With a collision-limit estimate on ωB97M(2)//PBE0-D3(BJ), we obtain for the gas-phase reaction Si(CH2SiMe3)(OMe)3 → Si(OMe)3 + CH2SiMe3 (remark: not checked against measurements) a log10 of the upper-bound first-order rate constant (s⁻¹) in the high-pressure limit at 200 °C of -25.2, a log10 of the upper-bound first-order rate constant (s⁻¹) in the high-pressure limit at 300 °C of -17.2 and a log10 of the upper-bound first-order rate constant (s⁻¹) in the high-pressure limit at 400 °C of -11.5.

With a collision-limit estimate on PBE0-D3(BJ), we obtain for the gas-phase reaction [GaH3]2 → 2 GaH3 (remark: not checked against measurements) a log10 of the upper-bound first-order rate constant (s⁻¹) in the high-pressure limit at 200 °C of 4.5, a log10 of the upper-bound first-order rate constant (s⁻¹) in the high-pressure limit at 300 °C of 6.6 and a log10 of the upper-bound first-order rate constant (s⁻¹) in the high-pressure limit at 400 °C of 8.0.

Calculations on the gas-phase reaction HfCl3(OSiH3) → HfCl2(OSiH3) + Cl with a collision-limit estimate on CCSD(T)//PBE0-D3(BJ) (remark: not checked against measurements) yield a log10 of the upper-bound first-order rate constant (s⁻¹) in the high-pressure limit at 200 °C of -37.9, a log10 of the upper-bound first-order rate constant (s⁻¹) in the high-pressure limit at 300 °C of -28.2 and a log10 of the upper-bound first-order rate constant (s⁻¹) in the high-pressure limit at 400 °C of -21.3.

With a collision-limit estimate on r2SCAN-D4//PBE0-D3(BJ), we obtain for the gas-phase reaction TiCl3Br → TiCl3 + Br (remark: not checked against measurements) a log10 of the upper-bound first-order rate constant (s⁻¹) in the high-pressure limit at 200 °C of -20.6, a log10 of the upper-bound first-order rate constant (s⁻¹) in the high-pressure limit at 300 °C of -14.1 and a log10 of the upper-bound first-order rate constant (s⁻¹) in the high-pressure limit at 400 °C of -9.5.

With a collision-limit estimate on CCSD(T)//PBE0-D3(BJ), we obtain for the gas-phase reaction Mg(NiPr2)2 → Mg(NiPr2) + NiPr2 (remark: not checked against measurements) a log10 of the upper-bound first-order rate constant (s⁻¹) in the high-pressure limit at 200 °C of -14.2, a log10 of the upper-bound first-order rate constant (s⁻¹) in the high-pressure limit at 300 °C of -8.2 and a log10 of the upper-bound first-order rate constant (s⁻¹) in the high-pressure limit at 400 °C of -3.9.

Calculations on the gas-phase reaction CoH(CO)4 → Co(CO)4 + H with a collision-limit estimate on ωB97M(2)//PBE0-D3(BJ) (remark: not checked against measurements; far from the other functionals) yield a log10 of the upper-bound first-order rate constant (s⁻¹) in the high-pressure limit at 200 °C of -17.3, a log10 of the upper-bound first-order rate constant (s⁻¹) in the high-pressure limit at 300 °C of -11.3 and a log10 of the upper-bound first-order rate constant (s⁻¹) in the high-pressure limit at 400 °C of -7.0.

Calculations on the gas-phase reaction YPhCl2 → YCl2 + Ph with a collision-limit estimate on PBE0-D3(BJ) (remark: not checked against measurements) yield a log10 of the upper-bound first-order rate constant (s⁻¹) in the high-pressure limit at 200 °C of -17.1, a log10 of the upper-bound first-order rate constant (s⁻¹) in the high-pressure limit at 300 °C of -10.9 and a log10 of the upper-bound first-order rate constant (s⁻¹) in the high-pressure limit at 400 °C of -6.5.

With a collision-limit estimate on ωB97M-V//PBE0-D3(BJ), we obtain for the gas-phase reaction SnMe3(nPr) → SnMe3 + nPr (remark: not checked against measurements) a log10 of the upper-bound first-order rate constant (s⁻¹) in the high-pressure limit at 200 °C of -11.1, a log10 of the upper-bound first-order rate constant (s⁻¹) in the high-pressure limit at 300 °C of -5.7 and a log10 of the upper-bound first-order rate constant (s⁻¹) in the high-pressure limit at 400 °C of -1.9.

With a collision-limit estimate on ωB97M-V//PBE0-D3(BJ), we obtain for the gas-phase reaction Si(NMe2)3(OMe) → Si(NMe2)3 + OMe (remark: not checked against measurements) a log10 of the upper-bound first-order rate constant (s⁻¹) in the high-pressure limit at 200 °C of -36.4, a log10 of the upper-bound first-order rate constant (s⁻¹) in the high-pressure limit at 300 °C of -26.6 and a log10 of the upper-bound first-order rate constant (s⁻¹) in the high-pressure limit at 400 °C of -19.7.

Calculations on the gas-phase reaction Ir(allyl)(chd) → Ir(allyl) + chd (chd: 1,3-cyclohexadiene) with a collision-limit estimate on PBE0-D3(BJ) (remark: not checked against measurements) yield a log10 of the upper-bound first-order rate constant (s⁻¹) in the high-pressure limit at 200 °C of -16.3, a log10 of the upper-bound first-order rate constant (s⁻¹) in the high-pressure limit at 300 °C of -10.1 and a log10 of the upper-bound first-order rate constant (s⁻¹) in the high-pressure limit at 400 °C of -5.7.

Calculations on the gas-phase reaction LaCl2(NEtMe) → LaCl2 + NEtMe with a collision-limit estimate on PBE0-D3(BJ) (remark: not checked against measurements) yield a log10 of the upper-bound first-order rate constant (s⁻¹) in the high-pressure limit at 200 °C of -20.2, a log10 of the upper-bound first-order rate constant (s⁻¹) in the high-pressure limit at 300 °C of -13.3 and a log10 of the upper-bound first-order rate constant (s⁻¹) in the high-pressure limit at 400 °C of -8.4.

Calculations on the gas-phase reaction Ge(NMe2)2(OH)2 → Ge(NMe2)(OH)2 + NMe2 with a collision-limit estimate on ωB97M-V//PBE0-D3(BJ) (remark: not checked against measurements) yield a log10 of the upper-bound first-order rate constant (s⁻¹) in the high-pressure limit at 200 °C of -13.4, a log10 of the upper-bound first-order rate constant (s⁻¹) in the high-pressure limit at 300 °C of -7.5 and a log10 of the upper-bound first-order rate constant (s⁻¹) in the high-pressure limit at 400 °C of -3.4.